Computed values

compound, symmetry, method, result
Ga3La, C2/m, r2SCAN meta-GGA, mean net atomic charge of La from Bader analysis 1.40 e; mean net atomic charge of Ga from Bader analysis -0.47 e
BiLa7N2Sb2, I4/mmm, r2SCAN+rVV10, mean net atomic charge of La from Bader analysis 1.30 e; mean net atomic charge of Bi from Bader analysis -1.77 e; mean net atomic charge of Sb from Bader analysis -1.84 e; mean net atomic charge of N from Bader analysis -1.81 e
CrLi4O6Pb, C2, r2SCAN meta-GGA, mean net atomic charge of Li from Bader analysis 0.90 e; mean net atomic charge of Pb from Bader analysis 2.07 e; mean net atomic charge of Cr from Bader analysis 2.04 e; mean net atomic charge of O from Bader analysis -1.29 e
Ba2PdRhZn6, Fm-3m, r2SCAN meta-GGA, mean net atomic charge of Ba from Bader analysis 1.27 e; mean net atomic charge of Rh from Bader analysis -1.11 e; mean net atomic charge of Pd from Bader analysis -1.08 e; mean net atomic charge of Zn from Bader analysis -0.06 e